Simulation summary

In3Ga3S3TeSe2 (P31m)
functional: PBEsol+D3(BJ)
bulk elastic modulus: 35 GPa

BaSrPt (I4mm, tetragonal)
functional: PBEsol
bulk elastic modulus: 26 GPa

ZrNiSi (I4/mmm, tetragonal)
functional: MACE-MPA-0 (machine-learned potential)
bulk elastic modulus: 165 GPa

Cs₂Sn₂Te₅S (P1, triclinic)
functional: PET-OMat-S (machine-learned potential)
bulk elastic modulus: 9 GPa